{"compound": "Sr2Y5As5", "space_group": "I4/mmm", "method": "r2SCAN+rVV10", "max. atomic moment [μB]": 0.04, "magnetisation μ_0M [T]": 0.03, "magnitude of the spin polarisation of the Fermi-level density of states [%]": 52}